We ran DFT (r2SCAN) on CaGaP [Pnma, #62] and found that its ΔE_f is -0.94 eV per atom.
When ScTe [Fm-3m, #225] is calculated with r2SCAN+rVV10, the ΔE_f is -1.29 eV per atom.
We ran hybrid DFT (HSE06) on Ga3BN4 [Cm, #8] and found that its ΔE_f is -0.47 eV per atom.
When ordered FeGa0.25Al0.75 [Pmmm, #47] is calculated with DFT (r2SCAN), the ΔE_f is -0.22 eV per atom.
We ran DFT (r2SCAN) on Pt3Pb2Te2 [Pmmn] and found that its ΔE_f is -0.34 eV per atom.
We ran r2SCAN+rVV10 on Tm(SeO3)Cl [Pnma] and found that its ΔE_f is -2.30 eV per atom.
When Zr2TaC2 [C2/c, #15] is calculated with DFT (r2SCAN), the ΔE_f is -0.81 eV per atom.
We ran hybrid DFT (HSE06) on YCr(BO3)2 [R-3, #148] and found that its ΔE_f is -2.85 eV per atom.